At the r2SCAN level, La8Zn7C8Sb (Cm) shows a shear modulus of 26 GPa and a Young's modulus of 70 GPa.
According to r2SCAN, orthorhombic YRhO3(111) (Pnma, no. 62) (remark: may be polar) has a surface energy of 2.01 J/m2.
At the r2SCAN+U level, Li24CaMn3Cl32 (I4/mmm) shows a volume of 18.4 Å³/atom.
According to r2SCAN, δ-FeAl3Si2 (Pbcn, no. 60) has a root-mean-square Fermi velocity of 3.69 10⁵ m/s, a plasma frequency along a of 2.19 eV, a plasma frequency along b of 2.12 eV and a plasma frequency along c of 3.62 eV.